HSE06 hybrid DFT gives VMn3Ag3S8 in No. 166 (+1.5% biaxial strain parallel to (0001)) a calculated band gap of 0.00 eV.
r2SCAN meta-GGA predicts that Co3Sb in No. 221 has a mean density of states in a window of roughly ±0.2 eV centred on E_F of 0.650 states/eV per atom, an average Fermi velocity of 1.638 10⁵ m/s, a polycrystalline shear modulus in the Voigt-Reuss-Hill approximation of 132.6 GPa, an E_Hill of 331.4 GPa, a stiffness matrix element C11 of 369.8 GPa and a stiffness matrix element C12 of 146.3 GPa.